DFT results

compound & space group & case & functional & remark & result \\
\hline
bare NiSi (010) substrate (Pnma axes, b < a, c) & - & surface Si atom (bonded to 4 Ni and Si, and to Cl of the adsorbate; 0.1 Å below the adsorbate-free surface's top heavy atom) beside intact adsorbed SiCl4, adsorbed at a surface density of 0.89 × 10¹⁴ per cm² & r²SCAN on r²SCAN+rVV10 geometries & the thin slab distorts; the surface is metastable, as it has a lower form; at best metastable, as a reacted form is lower & net Bader charge of the silicon atom in the ground state 0.58 e; Bader atomic charge q(Si) in the core-hole final state, hole charge counted -0.18 e \\
alpha-quartz SiO2 & P3221 & S on O's site next to interstitial F, charge -1 & r²SCAN & - & Q_Si (Bader, single atom at r = 3.2 Å from the defect centre) 3.23 e; Q_Si (Bader, single atom at r = 3.5 Å from the defect centre) 3.09 e; Q_O (Bader, single atom at r = 3.5 Å from the defect centre) -1.61 e; Q_O (Bader, single atom at r = 3.6 Å from the defect centre) -1.61 e; Q_O (Bader, single atom at r = 4.1 Å from the defect centre) -1.61 e; Q_Si (Bader, single atom at r = 4.2 Å from the defect centre) 3.23 e \\
p(2×2) asymmetric-dimer reconstruction of clean Si(100) & - & Si atom (in ClSi; bonded to Cl, and to 3 Si of the surface) of reacted SiCl2 (split into ClSi (on Si) and Cl (on Si)), adsorbed at a surface density of 0.85 × 10¹⁴ per cm² & r²SCAN on r²SCAN+rVV10 geometries & other products may be lower & net Bader charge of the silicon atom in the ground state 0.64 e; Bader atomic charge q(Si) in the core-hole final state, hole charge counted -0.07 e; Bader electrons gained by the adsorbate upon core-hole creation (overestimates the charge transfer) 1.38 \\
bare β-Si3N4(0001) & - & surface Si atom (bonded to 3 N, and to N of the adsorbate; 0.1 Å below the adsorbate-free surface's top heavy atom) beside the adsorbed product of the step Hf(NEtMe)4 → Hf(NEtMe)3* + NEtMe*, coverage 0.67 per nm² & r²SCAN on r²SCAN+rVV10 geometries & the surface is metastable, as it has a lower form; the product may have lower forms & net Bader charge of the silicon atom in the ground state 3.06 e; Bader atomic charge q(Si) in the core-hole final state, hole charge counted 2.99 e \\